DFT results

According to r2SCAN+rVV10, an N atom (in a molecule with no bond to the surface; bonded to 3 C; accepting an H bond from O) of intact adsorbed NEt3 on OH/H-terminated Si(100)-(2×1) (one of each per dimer, all OH on the same side of the dimer row) (adsorbate coverage of 0.85 per nm²) (remark: the surface is metastable, as it has a lower form) has a shortest N–C bond of 1.47 Å, a d<sub>max</sub>(N–C) of 1.48 Å, a r(H···A) as hydrogen-bond acceptor from O–H of 1.52 Å and a vertical position with respect to the top non-H surface atom prior to adsorption of 1.9 Å.
According to r2SCAN+rVV10, an N atom (in C6H14N; bonded to 2 C, and to Ti of the surface) of the adsorbed product of the step SiH3(NiPr2) → SiH3* + NiPr2* on clean rutile TiO<sub>2</sub>(110) (adsorbate coverage of 0.87 per nm²) (remark: the product may have lower forms) has a shortest N–C bond of 1.48 Å, a d<sub>max</sub>(N–C) of 1.49 Å, a N–Ti(surf) bond length of 1.88 Å and a vertical position with respect to the top non-H surface atom prior to adsorption of 1.1 Å.
According to r2SCAN+rVV10, an N atom (bonded to 2 C and Ta, and to Si of the surface; one of 2 alike) of intact adsorbed Ta(NMe2)5 on dried amorphous SiO2, with strained, exposed Si and 1.4 free OH per nm² (coverage 0.69 per nm²) (remark: one small patch, and a learned potential made the glass; the surface is metastable, as it has a lower form; at best metastable, as a reacted form is lower) has a shortest N–C bond of 1.47 Å, a d<sub>max</sub>(N–C) of 1.48 Å, a r(N-Ta) of 2.23 Å, a N–Si(surf) bond length of 2.00 Å and a vertical position with respect to the top non-H surface atom prior to adsorption of -0.1 Å.
According to r2SCAN+rVV10, an N atom (in C6H16NSi; bonded to 2 C and Si, and to Ga of the surface) of reacted SiH3(NiPr2) (split into C6H16NSi (on Ga and O) and H (on Ga)) on bare β-Ga2O3(010) (coverage 0.73 per nm²) (remark: the surface is metastable, as it has a lower form; other products may be lower) has a shortest N–C bond of 1.51 Å, a d<sub>max</sub>(N–C) of 1.52 Å, a r(N-Si) of 2.07 Å, a N–Ga(surf) bond length of 2.00 Å and a vertical position with respect to the top non-H surface atom prior to adsorption of 1.8 Å.